- copper(I) dicyanamide (CuC₂N₃) [Cmcm], +1.2% shear, axes [001] and [100]: HSE06+D3(BJ) calculated Eg 3.42 eV
- Sb2Te3 [R-3m], -1.5% biaxial strain in the (10-10) plane: r2SCAN+D3(BJ) calculated Eg 0.00 eV; vs lab value: unstrained Sb2Te3 (phase not stated): band gap = 0.3 eV (thermal gap, slowly crystallized samples; zero gap also reported)